First-principles data

Compound, Case, Functional, "Binding energy of the occupied level numbered 1 from the HOMO, degenerate sets counted once [eV]", "Binding energy of the occupied level numbered 2 from the HOMO, degenerate sets counted once [eV]", "Binding energy of the occupied level numbered 3 from the HOMO, degenerate sets counted once [eV]", "Binding energy of the occupied level numbered 4 from the HOMO, degenerate sets counted once [eV]", "Binding energy of the occupied level numbered 5 from the HOMO, degenerate sets counted once [eV]", "Binding energy of the occupied level numbered 6 from the HOMO, degenerate sets counted once [eV]"
gaseous SiCl2(NMe3), name: dichloro(trimethylamine)silicon, G0W0@ωB97X-D3(BJ)//ωB97X-D3(BJ), 8.3, 10.6, 11.1, 11.2, 11.9, 12.4